Calculated properties

Task: estimate the r2SCAN meta-GGA result for Cd4Se3O (P-43m).
Answer: formation energy per atom -0.8 eV/atom

Task: estimate the r2SCAN+D3(BJ) result for HgZnSi2P4 (I-4).
Answer: formation energy per atom -0.3 eV/atom

Task: estimate the optB88-vdW result for BaCaAg4S4 (C2/m).
Answer: formation energy per atom -1.0 eV/atom

Q: What does DFT (PBEsol) give for FeGeN<sub>2</sub> (P6<sub>3</sub>/mmc, no. 194)?
A: The formation energy per atom is 0.2 eV/atom.

Task: estimate the rMS-RPBEl result for Ga<sub>4</sub>AlSb<sub>5</sub> (R3m, no. 160) (remark: doubtful: it includes the strain energy of another functional's geometry).
Answer: formation energy per atom -0.1 eV/atom

Q: What does HSE06 hybrid DFT give for Mg2CdZnSe4 (P-4m2) (remark: doubtful: it includes the strain energy of another functional's geometry)?
A: The formation energy per atom is -1.1 eV/atom.

Q: What does DFT (PBEsol) give for Mg<sub>2</sub>PdNi (P4/mmm, no. 123)?
A: The formation energy per atom is -0.4 eV/atom.

Task: estimate the HSE06 hybrid DFT result for LaTaN<sub>2</sub>O (Pmc2<sub>1</sub>, no. 26) (remark: doubtful: it includes the strain energy of another functional's geometry).
Answer: formation energy per atom -2.1 eV/atom

Task: estimate the TPSS result for D019 WIr<sub>3</sub>.
Answer: formation energy per atom -0.4 eV/atom

Task: estimate the r2SCAN+D3(BJ) result for In<sub>2</sub>Sb<sub>2</sub>Te<sub>3</sub>SSe<sub>2</sub> (Pm, no. 6).
Answer: formation energy per atom -0.2 eV/atom

Q: What does SCAN+rVV10 give for Zn<sub>4</sub>SSe<sub>3</sub> (Pmmm, no. 47) (remark: doubtful: it includes the strain energy of another functional's geometry)?
A: The formation energy per atom is -0.5 eV/atom.

Q: What does N12 give for KTl<sub>2</sub>TaO<sub>4</sub> (Cm, no. 8)?
A: The formation energy per atom is -1.8 eV/atom.

Q: What does HSE06 hybrid DFT give for InLa2 (Cmcm)?
A: The formation energy per atom is -0.4 eV/atom.

Q: What does DFT-LDA give for InAlSe2 (R3m)?
A: The formation energy per atom is -0.6 eV/atom.

Q: What does r2SCAN meta-GGA give for Ag<sub>3</sub>SbS<sub>2</sub>Te<sub>2</sub> (C2, no. 5)?
A: The formation energy per atom is -0.1 eV/atom.

Q: What does r2SCAN meta-GGA give for Lu<sub>2</sub>Rh<sub>2</sub>Sb (Immm, no. 71)?
A: The formation energy per atom is -1.0 eV/atom.

Task: estimate the HSE06 hybrid DFT result for CaCd<sub>5</sub>P<sub>4</sub> (P-3m1, no. 164).
Answer: formation energy per atom -0.4 eV/atom

Task: estimate the HSE06 hybrid DFT result for In<sub>2</sub>Al<sub>2</sub>N<sub>3</sub>P (Pmm2, no. 25).
Answer: formation energy per atom -0.4 eV/atom

Q: What does r2SCAN meta-GGA give for Zn2Cd2SeTe3 (Amm2)?
A: The formation energy per atom is -0.6 eV/atom.

Q: What does DFT-LDA give for Ba<sub>2</sub>SrIn<sub>2</sub>AsP<sub>3</sub> (Cm, no. 8) (remark: doubtful: it includes the strain energy of another functional's geometry)?
A: The formation energy per atom is -0.8 eV/atom.

Task: estimate the HSE06 hybrid DFT result for RbLiTeI<sub>6</sub> (P312, no. 149).
Answer: formation energy per atom -0.8 eV/atom

Q: What does rev-vdW-DF2 give for Sr<sub>2</sub>FeAuO<sub>6</sub> (R-3, no. 148) (remark: not the ground state; doubtful: it includes the strain energy of another functional's geometry)?
A: The formation energy per atom is -1.8 eV/atom.

Task: estimate the DFT (PBEsol) result for GdSc5TeO12 (P1).
Answer: formation energy per atom -3.1 eV/atom

Task: estimate the HSE06 hybrid DFT result for Cs4AuCuAs2 (C2/m) (remark: doubtful: it includes the strain energy of another functional's geometry).
Answer: formation energy per atom -0.5 eV/atom